Simulation summary

Within DFT (PBE), Cr3PtN in Pm-3m, No. 221 (+2.4% (111) biaxial strain) is found to have a volume of 11.6 Å³ per atom. CuPt-type GaSb0.5As0.5 was studied in DFT (PBEsol), where its volume equals 25.9 Å³ per atom.